DFT results

Formula & Symmetry & Method & Remark & Result \\
\hline
SrMg$_{3}$S$_{4}$ & Cmmm & PBEsol & without LO-TO splitting & highest optical phonon frequency at Γ 329 cm^-1 \\
RbRhSe$_{2}$ & R-3m & WC & - & V/N 23.5 A^3/atom \\